Task: estimate the HSE06 on r2SCAN+rVV10 geometries result for polar orthorhombic (Pca21) ZrO2 with Sr on 6.25% of the cation sites and compensating vacancies on 3.12% of the O sites (clamped to the polar phase's (001) plane at -2% biaxial strain, in its own lowest orientation, one quasi-random Zr30Sr2O62 cell) (remark: not checked against measurements).
Answer: highest filled level relative to the polar Pca21 film's (aligned at the anions) -0.04 eV and lowest empty level relative to the polar Pca21 film's (aligned at the anions) -0.07 eV

Task: estimate the HSE06 on r2SCAN+rVV10 geometries result for antipolar orthorhombic (Pbca) ZrO2 with Be on 3.12% of the cation sites and compensating vacancies on 1.56% of the O sites (clamped to the polar phase's (001) plane at -2% biaxial strain, in its own lowest orientation, one quasi-random Zr31BeO63 cell) (remark: not checked against measurements).
Answer: highest filled level relative to the polar Pca21 film's (aligned at the anions) -0.07 eV and lowest empty level relative to the polar Pca21 film's (aligned at the anions) 0.05 eV

Q: What does HSE06 on r2SCAN+rVV10 geometries give for tetragonal (P42/nmc) HfO2 with Y on 6.25% of the cation sites and compensating vacancies on 1.56% of the O sites (clamped to the polar phase's (111) plane at -3% biaxial strain, in its own lowest orientation, one quasi-random Hf30Y2O63 cell) (remark: not checked against measurements; the tetragonal cell is distorted, and is tetragonal only on average)?
A: The highest filled level relative to the polar Pca21 film's (aligned at the anions) is -0.07 eV and the lowest empty level relative to the polar Pca21 film's (aligned at the anions) is 0.53 eV.

Task: estimate the HSE06 on r2SCAN+rVV10 geometries result for Ba:HfO2 in the non-polar Pbcn phase, with Ba on 6.25% of cation sites and compensating V_O on 3.12% of O sites (epitaxial constraint: polar phase (111), biaxial strain +2%, orientation of lowest energy for this phase, 1 SQS, Hf30Ba2O62) (remark: not checked against measurements).
Answer: highest filled level relative to the polar Pca21 film's (aligned at the anions) -0.20 eV and lowest empty level relative to the polar Pca21 film's (aligned at the anions) 0.16 eV

Task: estimate the HSE06 on r2SCAN+rVV10 geometries result for orthorhombic antipolar ZrO2 (space group No. 61, Pbca) containing uncompensated oxygen vacancies on 1.56% of the O sublattice (pseudomorphic to the polar phase's (111) plane biaxially strained by 0%, adopting its own minimum-energy orientation, Zr32O63 cell) (remark: not checked against measurements).
Answer: highest filled level relative to the polar Pca21 film's (aligned at the anions) -0.02 eV and lowest empty level relative to the polar Pca21 film's (aligned at the anions) -0.06 eV

Task: estimate the HSE06 on r2SCAN+rVV10 geometries result for polar o-HfO2 with 12.5% of the cations replaced by Ti (epitaxial constraint: polar phase (111), biaxial strain 0%, orientation of lowest energy for this phase, 1 SQS, Hf28Ti4O64) (remark: not checked against measurements).
Answer: highest filled level relative to the polar Pca21 film's (aligned at the anions) 0.00 eV and lowest empty level relative to the polar Pca21 film's (aligned at the anions) 0.00 eV

Q: What does HSE06 on r2SCAN+rVV10 geometries give for Er-doped, O-deficient tetragonal Hf0.5Zr0.5O2 (P42/nmc) with Er on 6.25% of cation sites and compensating vacancies on 1.56% of O sites (epitaxial constraint: polar phase (001), biaxial strain -2%, orientation of lowest energy for this phase, 1 SQS, Hf15Zr15Er2O63) (remark: not checked against measurements; 4f levels left out)?
A: The highest filled level relative to the polar Pca21 film's (aligned at the anions) is -0.03 eV and the lowest empty level relative to the polar Pca21 film's (aligned at the anions) is 0.76 eV.